zinc vanadium oxide ZnV2O4 [I4_1/a, tetragonal] by r2SCAN+U -> S11 + S12 at 0 K 4.22 1/TPa, S13 at 0 K -2.37 1/TPa, S33 at 0 K 6.52 1/TPa